When the (100) surface of MgSc2Ga2 (P4/mbm) (7.2 Å film) is calculated with GGA-PBEsol, the WF is 3.71 eV.
We ran GGA-PBEsol on the (110) surface of Ta (Im-3m) (4.7 Å film) and found that its WF is 4.68 eV. As measured, it has a work function of 4.8 eV (bcc, single crystal, (110) face, thermionic emission).
When the (11-20) surface of TiSiC2 (P3m1) (4.8 Å film) is calculated with vdW-DF-C09, the WF is 3.97 eV.
We ran r²SCAN on PdAu(110) (No. 129) (4.0 Å film) and found that its WF is 5.39 eV.
We ran LDA on MgInAl$_{2}$Si$_{2}$(100) (No. 31) (4.0 Å film) and found that its WF is 4.57 eV.
We ran GGA-PBEsol on ordered PdGe$_{0.5}$Si$_{0.5}$(100) (No. 31) (6.9 Å film) and found that its WF is 4.63 eV.
We ran revPBE+D3(BJ) on fluorite-type lanthanum dihydride(110) (No. 225) (9.9 Å film) and found that its WF is 1.70 eV.
We ran GGA-PBE on D024 HfPd$_{3}$(0001) (No. 194) (16.3 Å film) and found that its WF is 4.85 eV.